Computed values

B$_{64}$Hf$_{15}$Mg$_{15}$NaV (space group P6/mmm) by r2SCAN (remark: the magnetic order is undecided) -> magnetic moment 0.01 μB/atom
fluorite-type Al$_2$Cu(311) surface by r2SCAN -> surface energy γ 1.58 J m⁻²
Mo$_2$Ti$_3$ (space group R$\bar{3}$m) by r2SCAN -> shear modulus 35 GPa, tensile modulus 99 GPa
NaBiO3 (space group R3c) by r2SCAN -> bulk elastic modulus 109 GPa